We ran hybrid DFT (HSE06) on Pt on Si's site next to Se on Si's site in diamond cubic Si (Fd-3m) (charge 0, spin 1, about C3v symmetry, nucleus: Si with 4 Si at 2.36 Å, 7.7 Å from the atom with the most spin, mean of 6 alike) (remark: the ground state is unsure; sensitive to the k-mesh; rough, as it's sensitive to the k-mesh; the isotropic part lacks core polarization) and found that its ²⁹Si A-tensor principal component of least magnitude is -3.15 MHz, its ²⁹Si principal hyperfine coupling constant (intermediate in magnitude) is -3.24 MHz and its ²⁹Si A-tensor eigenvalue of greatest magnitude is -5.64 MHz.